Computed values

Q: What does DFT (r2SCAN) give for trigonal SrIrTeO₆ in No. 149?
A: The shear elastic modulus is 46.1 GPa, the Young modulus is 121 GPa, the Poisson's ratio is 0.31, the D_calc is 6.51 g cm⁻³, the K is 94.2 GPa and the A^U is 0.92.

Task: estimate the DFT (r2SCAN) result for orthorhombic Y₂ScN₃ in No. 71.
Answer: shear elastic modulus 135 GPa, Young modulus 324 GPa, Poisson's ratio 0.20, D_calc 5.39 g cm⁻³, K 180 GPa and A^U 0.01

Q: What does DFT (r2SCAN) give for monoclinic CuInF₅ in No. 15?
A: The shear elastic modulus is 32.1 GPa, the Young modulus is 84.9 GPa, the Poisson's ratio is 0.32, the D_calc is 4.86 g cm⁻³, the K is 74.1 GPa and the A^U is 3.6.

Q: What does DFT (r2SCAN) give for Y2MgPtO6 in P21/c?
A: The shear elastic modulus is 79.2 GPa, the Young modulus is 207 GPa, the Poisson's ratio is 0.31, the D_calc is 7.13 g cm⁻³, the K is 178 GPa and the A^U is 0.29.

Task: estimate the DFT (r2SCAN) result for rhombohedral Ca₂Mg₇ in No. 166.
Answer: shear elastic modulus 24.1 GPa, Young modulus 58.1 GPa, Poisson's ratio 0.20, D_calc 1.70 g cm⁻³, K 32.7 GPa and A^U 0.11

Q: What does DFT (r2SCAN) give for DyB2C2 in P4/mbm?
A: The shear elastic modulus is 135 GPa, the Young modulus is 328 GPa, the Poisson's ratio is 0.21, the D_calc is 6.83 g cm⁻³, the K is 167 GPa and the A^U is 0.91.

Task: estimate the DFT (r2SCAN) result for tetragonal ScIrGa₄Al in No. 123.
Answer: shear elastic modulus 51.0 GPa, Young modulus 132 GPa, Poisson's ratio 0.30, D_calc 7.59 g cm⁻³, K 110 GPa and A^U 0.52

Task: estimate the DFT (r2SCAN) result for Rh3Al in I4/mmm.
Answer: shear elastic modulus 106 GPa, Young modulus 277 GPa, Poisson's ratio 0.31, D_calc 10.2 g cm⁻³, K 241 GPa and A^U 0.69
As measured, Rh3Al (phase not stated) has a density of 10.089 g/cm³ (X-ray).

Q: What does DFT (r2SCAN) give for tetragonal Ta₈Pt in No. 139?
A: The shear elastic modulus is 82.2 GPa, the Young modulus is 219 GPa, the Poisson's ratio is 0.33, the D_calc is 17.2 g cm⁻³, the K is 219 GPa and the A^U is 0.05.

Task: estimate the DFT (r2SCAN) result for monoclinic Ca₂IrGa₆ in No. 12.
Answer: shear elastic modulus 43.0 GPa, Young modulus 110 GPa, Poisson's ratio 0.28, D_calc 6.85 g cm⁻³, K 82.0 GPa and A^U 0.86

Task: estimate the DFT (r2SCAN) result for tetragonal LaNiAs in No. 109.
Answer: shear elastic modulus 44.8 GPa, Young modulus 117 GPa, Poisson's ratio 0.31, D_calc 7.34 g cm⁻³, K 103 GPa and A^U 0.10

Task: estimate the DFT (r2SCAN) result for NiMnN2 in I-42d.
Answer: shear elastic modulus 46.5 GPa, Young modulus 128 GPa, Poisson's ratio 0.38, D_calc 5.74 g cm⁻³, K 178 GPa and A^U 0.51

Task: estimate the DFT (r2SCAN) result for BaYNi2P2 in P-3m1.
Answer: shear elastic modulus 49.4 GPa, Young modulus 127 GPa, Poisson's ratio 0.29, D_calc 5.82 g cm⁻³, K 97.8 GPa and A^U 0.09

Task: estimate the r2SCAN+U result for triclinic CoAlF₆ in No. 2.
Answer: shear elastic modulus 49.4 GPa, Young modulus 107 GPa, Poisson's ratio 0.08, D_calc 3.71 g cm⁻³, K 35.5 GPa and A^U 2.8

Task: estimate the DFT (r2SCAN) result for Sc6IrZn5 in Cmmm.
Answer: shear elastic modulus 53.7 GPa, Young modulus 135 GPa, Poisson's ratio 0.26, D_calc 6.04 g cm⁻³, K 93.2 GPa and A^U 0.99

Q: What does DFT (r2SCAN) give for tetragonal Ca₃ZnGa₂ in No. 123?
A: The shear elastic modulus is 27.4 GPa, the Young modulus is 67.0 GPa, the Poisson's ratio is 0.22, the D_calc is 3.70 g cm⁻³, the K is 40.3 GPa and the A^U is 1.5.

Task: estimate the r2SCAN+rVV10 result for cubic elpasolite Cs₂KInCl₆.
Answer: shear elastic modulus 10.3 GPa, Young modulus 26.7 GPa, Poisson's ratio 0.30, D_calc 3.28 g cm⁻³, K 22.5 GPa and A^U 2.3

Q: What does r2SCAN+rVV10 give for AuSb2Te in R-3m?
A: The shear elastic modulus is 20.5 GPa, the Young modulus is 56.4 GPa, the Poisson's ratio is 0.37, the D_calc is 8.99 g cm⁻³, the K is 72.9 GPa and the A^U is 4.2.

Task: estimate the DFT (r2SCAN) result for tetragonal Zr₄CuZn in No. 123.
Answer: shear elastic modulus 43.6 GPa, Young modulus 115 GPa, Poisson's ratio 0.32, D_calc 6.89 g cm⁻³, K 108 GPa and A^U 0.99

Q: What does DFT (r2SCAN) give for rhombohedral Sr₃Pd₇Si₂ in No. 166?
A: The shear elastic modulus is 31.4 GPa, the Young modulus is 84.1 GPa, the Poisson's ratio is 0.34, the D_calc is 7.62 g cm⁻³, the K is 85.9 GPa and the A^U is 0.41.

Task: estimate the DFT (r2SCAN) result for ScZrPt6 in P4/mmm.
Answer: shear elastic modulus 103 GPa, Young modulus 268 GPa, Poisson's ratio 0.31, D_calc 17 g cm⁻³, K 230 GPa and A^U 0.35

Q: What does DFT (r2SCAN) give for monoclinic Co₅Ni in No. 8?
A: The shear elastic modulus is 90.4 GPa, the Young modulus is 239 GPa, the Poisson's ratio is 0.32, the D_calc is 9.20 g cm⁻³, the K is 225 GPa and the A^U is 0.51.

Q: What does DFT (r2SCAN) give for tetragonal Sc₂Mg₂Ti in No. 139?
A: The shear elastic modulus is 32.6 GPa, the Young modulus is 81.2 GPa, the Poisson's ratio is 0.25, the D_calc is 2.77 g cm⁻³, the K is 53.4 GPa and the A^U is 3.7.

Task: estimate the r2SCAN+U result for Tl4VF7 in C2/m.
Answer: shear elastic modulus 10.2 GPa, Young modulus 27.4 GPa, Poisson's ratio 0.34, D_calc 7.14 g cm⁻³, K 25.7 GPa and A^U 1.9

Q: What does DFT (r2SCAN) give for tetragonal Cu₂NiPS₄ in No. 82?
A: The shear elastic modulus is 32.2 GPa, the Young modulus is 86.2 GPa, the Poisson's ratio is 0.34, the D_calc is 4.22 g cm⁻³, the K is 87.8 GPa and the A^U is 0.22.

Q: What does DFT (r2SCAN) give for V2Ni2Ga in Cmmm?
A: The shear elastic modulus is 46.6 GPa, the Young modulus is 128 GPa, the Poisson's ratio is 0.37, the D_calc is 7.80 g cm⁻³, the K is 165 GPa and the A^U is 28.

Q: What does DFT (r2SCAN) give for trigonal BaV₂SiO₈ in No. 147?
A: The shear elastic modulus is 42.0 GPa, the Young modulus is 94.2 GPa, the Poisson's ratio is 0.12, the D_calc is 3.96 g cm⁻³, the K is 39.7 GPa and the A^U is 0.71.

Task: estimate the r2SCAN+rVV10 result for LaYP2 in R-3m.
Answer: shear elastic modulus 55.0 GPa, Young modulus 135 GPa, Poisson's ratio 0.23, D_calc 4.78 g cm⁻³, K 84.1 GPa and A^U 0.55

Task: estimate the r2SCAN+rVV10 result for C3H3KO3 in P21/c.
Answer: shear elastic modulus 6.3 GPa, Young modulus 16.7 GPa, Poisson's ratio 0.33, D_calc 1.74 g cm⁻³, K 14.2 GPa and A^U 1.8

Task: estimate the DFT (r2SCAN) result for tetragonal Mg₅Rh₃ in No. 139.
Answer: shear elastic modulus 50.4 GPa, Young modulus 129 GPa, Poisson's ratio 0.28, D_calc 5.62 g cm⁻³, K 96.5 GPa and A^U 0.79

Q: What does DFT (r2SCAN) give for HfNiIr2 in P4/mmm?
A: The shear elastic modulus is 139 GPa, the Young modulus is 355 GPa, the Poisson's ratio is 0.27, the D_calc is 17.8 g cm⁻³, the K is 262 GPa and the A^U is 0.42.

Task: estimate the DFT (r2SCAN) result for tetragonal Pt₂AuZn in No. 123.
Answer: shear elastic modulus 49.0 GPa, Young modulus 136 GPa, Poisson's ratio 0.39, D_calc 17.8 g cm⁻³, K 200 GPa and A^U 0.76